{"formula": "Y(HSO₄)₃·H₂O", "sg": "No. 2", "xc": "r2SCAN shifted to the HSE06 gap", "onset of direct absorption at 1 per μm [eV]": 7.91, "computed onset above band gap [eV]": 0.16, "onset of direct absorption at 10 per μm [eV]": 8.35, "direct absorption at 589 nm [per μm]": 0.00, "efficiency of an ideal solar cell 0.5 μm thick by direct absorption [%]": 0.0}